compound; system; functional; remark; result
TiHBr₃_ads → TiBr₃_ads + H_ads on aluminum-terminated Al₃Ti(110); -; r2SCAN+rVV10//rev-vdW-DF2; "the same calculation in rev-vdW-DF2 missed its lab check; may include the slab's own magnetism"; activation barrier from the adsorbed reactant 0.68 eV
reaction SiFI* → SiI* + F* on Ru/Si-terminated CsCl-type RuSi(110); -; r2SCAN+rVV10//rev-vdW-DF2; the same calculation in rev-vdW-DF2 missed its lab check; activation barrier from the adsorbed reactant 0.83 eV
surface reaction cyclo[CCH(O)CHCHCH](ads) → cyclo[CCCH(O)CHCH](ads) + H(ads) on Ru(101̄5); -; r2SCAN+rVV10//rev-vdW-DF2; the same calculation in rev-vdW-DF2 missed its lab check; activation barrier from the adsorbed reactant 0.53 eV
the reaction cyclo[CCCHCHCH]* → CCHCHCHC* on Al/Co-terminated CoAl(110); -; RPBE//rev-vdW-DF2; -; activation barrier from the adsorbed reactant 0.55 eV
MoOCl₂(ads) → MoCl₂(ads) + O(ads) on Si-terminated tetragonal MoSi₂(112); -; r2SCAN+rVV10//rev-vdW-DF2; the same calculation in rev-vdW-DF2 missed its lab check; activation barrier from the adsorbed reactant 0.33 eV
reaction AlH2(dmap)* → AlH(dmap)* + H* on Cu(111); dmap: 1-dimethylamino-2-propoxide; RPBE//rev-vdW-DF2; -; "activation barrier from the adsorbed reactant 0.05 eV; energy of the transition state relative to the gas-phase reactant -0.52 eV"
reaction IrO* → Ir* + O* on Ir(111) precovered with 7.8 O per nm²; 1.03 nm² cell; optB88-vdW//rev-vdW-DF2; the same calculation in rev-vdW-DF2 missed its lab check on clean surfaces' barriers; "activation barrier from the adsorbed reactant 2.42 eV; energy of the transition state less that on the clean surface, both relative to the gas 1.98 eV"
elementary step *SiN(CH₃)₂ → *N(CH₃)₂ + *Si on the Ni/Si-terminated (111) facet of NiSi; -; rev-vdW-DF2; this method missed its lab check; activation barrier from the adsorbed reactant 0.31 eV
reaction AlH3(N(CH3)3)* → AlH2(N(CH3)3)* + H* on Al-terminated θ-CuAl2(001); -; r2SCAN+rVV10//rev-vdW-DF2; the same calculation in rev-vdW-DF2 missed its lab check; "activation barrier from the adsorbed reactant 0.64 eV; energy of the transition state relative to the gas-phase reactant -1.36 eV"
SiBrCl₂(ads) → SiCl₂(ads) + Br(ads) on C54-TiSi₂(131) (Si/Ti termination, a < b < c); -; optB88-vdW//rev-vdW-DF2; the same calculation in rev-vdW-DF2 missed its lab check; activation barrier from the adsorbed reactant 0.01 eV
SiCl₂N(CH₃)₂(ads) → SiClN(CH₃)₂(ads) + Cl(ads) on Si-terminated PtSi(011) (axes b < a < c); -; optB88-vdW//rev-vdW-DF2; the same calculation in rev-vdW-DF2 missed its lab check; activation barrier from the adsorbed reactant 0.57 eV
WCl₆* → WCl₅* + Cl* on W(110); -; optB88-vdW//rev-vdW-DF2; "the same calculation in rev-vdW-DF2 missed its lab check; it probably has a faster way to split"; "activation barrier from the adsorbed reactant 0.11 eV; energy of the transition state relative to the gas-phase reactant -3.07 eV"
the reaction Mo((CH3)3CN)2(N(CH3)2)2* → Mo((CH3)3CN)2(CH3NCH2)(N(CH3)2)* + H* on Mo(111); -; rev-vdW-DF2; this method missed its lab check; "activation barrier from the adsorbed reactant 0.12 eV; energy of the transition state relative to the gas-phase reactant -4.65 eV"
elementary step C₂H₅* → CH₃* + CH₂* on Al₃Sc(111) with mixed Al/Sc termination; -; optB88-vdW//rev-vdW-DF2; the same calculation in rev-vdW-DF2 missed its lab check; activation barrier from the adsorbed reactant 1.76 eV
reaction Rh(C2H4)2(Cp)* → Rh(C2H4)(Cp)* + C2H4* on Rh(111) precovered with 5.7 NH per nm²; 1.57 nm² cell; RPBE//rev-vdW-DF2; the reactant is unbound in this method, so this means little; activation barrier from the adsorbed reactant 1.53 eV
scission of CH₃C(CH)CH₃* into CH₃C(C)CH₃* and H* on γ-TiAl(110) terminated by Al; -; r2SCAN+rVV10//rev-vdW-DF2; "the same calculation in rev-vdW-DF2 missed its lab check; the slab's lower magnetic state isn't used"; activation barrier from the adsorbed reactant 0.39 eV